Simulation summary

compound, symmetry, case, theory, remark, result, lab value
Ir2TlGe2, P-3m1, -, PET-OMat-S (machine-learned potential), -, isotropic shear modulus μ (Hill approximation) 20.24 GPa; modulus of elasticity (Hill average) 57.78 GPa; stiffness matrix element C11 138.2 GPa; stiffness matrix element C12 116.9 GPa; stiffness matrix element C13 104.0 GPa; stiffness matrix element C33 336.0 GPa, -
HgMg3S3Se, P3m1, -, PBE, doubtful, ε∞ (isotropic average) 5.739; orientationally averaged refractive index in the long-wavelength limit 2.396, -
KO4Cl, F-43m, external pressure of 3 GPa, HSE06@PBE, -, calculated band gap 7.29 eV, KO4Cl (Pnma) at ambient pressure: band gap = 6.0 eV (approximate value)
TaInPCl, -, "2D form, biaxial strain ε∥ = -1.5%", MACE-MPA-0 (machine-learned potential), -, minimum optical phonon frequency ω_min at the Γ point (imaginary modes negative) 26.47 1/cm, -
HfNbO4, P21212, -, PET-OMat-S (machine-learned potential), -, B0 201 GPa, -
YNi2Ga2C, I4/mmm, -, PET-OMat-S (machine-learned potential), -, stiffness matrix element C44 38.85 GPa; Poisson's ratio (Voigt–Reuss–Hill average) 0.366, -
CsTlBr3, Fm-3m, -, PBEsol, -, enthalpy of formation -1.47 eV atom⁻¹, -
CaTiO2Se, P4/mmm, -, MACE-MPA-0 (machine-learned potential), -, enthalpy of formation -2.37 eV atom⁻¹, -
Bi-IV, -, "[010], [100] shear strain component = +3.6%", PBE, "doubtful: the k-mesh, or the interpolation on it, may be too coarse", "near-Fermi-level density of states (DOS, window half-width ≈ 0.2 eV) 0.552 states/eV per atom", -
PdCo5, P-6m2, -, r2SCAN, -, magnetic moment 1.55 μB per atom, -
SnPtS2Se2, C2/m, -, rVV10, -, isotropic shear modulus μ (Hill approximation) 21.19 GPa; modulus of elasticity (Hill average) 53.53 GPa; Poisson's ratio (Voigt–Reuss–Hill average) 0.263, -
TaVN2, P-6m2, at 6 GPa, AM05, -, "near-Fermi-level density of states (DOS, window half-width ≈ 0.2 eV) 0.092 states/eV per atom", -
LiLaVAs2, Pmmm, no spin, PBEsol, -, length of lattice vector a 4.068 Å; cell parameter along the b axis 4.060 Å; lattice parameter c 5.639 Å; ρ 6.181 g/cm^3; mean nearest-neighbour distance 2.642 Å, -
Mg4SSeTe2, P-42m, -, r2SCAN, -, conduction-band effective mass 0.27 m0, -
TiPtPd2Si4, Pm, -, PBEsol, -, "near-Fermi-level density of states (DOS, window half-width ≈ 0.2 eV) 0.471 states/eV per atom", -
Pb2ZrTiO6, P4mm, +0.8% [100] uniaxial strain, PET-OMat-S (machine-learned potential), -, V/N 14.3 Å3/atom, -